Calculated properties

Within PET-OMat-S (machine-learned potential), RhNiCuAl (space group Pmmm, #47) is found to have an average volume per atom of 12.5 Å3/atom.
In2Al3As4Sb (space group I-4m2, #119) was studied in PET-MAD-S 1.6 (machine-learned potential), where its average volume per atom equals 26.3 Å3/atom.